{"formula": "monoclinic K3MnSe6U2", "sg": "C2/m, monoclinic", "xc": "r2SCAN+rVV10", "calculated direct gap E_g^dir [eV]": 0.40, "calculated band gap with SOC [eV]": 0.33}